FeYBa2O5 [P21/c]
functional: r2SCAN+U
⟨V_Bader⟩(Ba): 24.5 Å3
⟨V_Bader⟩(Y): 12.3 Å3
⟨V_Bader⟩(Fe): 10.0 Å3
⟨V_Bader⟩(O): 15.8 Å3

CuRb2BrF6 [I4/mmm]
functional: r2SCAN
convex hull distance ΔE_hull: 63 meV/atom
cohesive energy of the solid: 3.23 eV/atom
mass density: 3.92 g/cm³

Zn2Ag3Sr [Cmcm]
functional: r2SCAN
minimum silver–zinc bond distance d_min: 2.63 angstrom
minimum strontium–silver bond distance d_min: 3.35 angstrom

TcPuF7 [P21]
functional: r2SCAN
on-site magnetic moment m_Pu: 4.32 Bohr magnetons
on-site magnetic moment m_Tc: -1.67 Bohr magnetons

Ga4HfSc [Immm]
functional: r2SCAN
Sc 3d electron count per atom (filled states): 2.0
E_F-referenced center of mass of the occupied Sc 3d partial DOS: -2.25 eV
Hf 5d electron count per atom (filled states): 3.2
E_F-referenced center of mass of the occupied Hf 5d partial DOS: -2.73 eV
Ga 4s electron count per atom (filled states): 0.9
E_F-referenced center of mass of the occupied Ga 4s partial DOS: -7.98 eV

BiK3Te3 [P213]
functional: HSE06
calculated band-gap energy: 2.1 eV

SnAgGeO5 [C2/c]
functional: r2SCAN
size of the Ge NMR quadrupolar coupling C_Q: 22.0 MHz
highest zero-field quadrupole resonance frequency of the Ge nuclei: 3.66 MHz

Zn5PdSc2 [Cmcm]
functional: r2SCAN
unscreened Drude plasma energy: 4.21 eV
unscreened plasma energy (minimum over polarisation directions): 3.30 eV
energy of the lowest-lying plasmon: 12.66 eV
−ε_1/ε_2 at 633 nm: 0.55
α_s (opaque sample): 34 %
daylight transmission at 10 nm thickness: 30 %